Computed values

* cubic MnV (space group Pm-3m), (2 1 0) face: r²SCAN surface energy 2.42 J m-2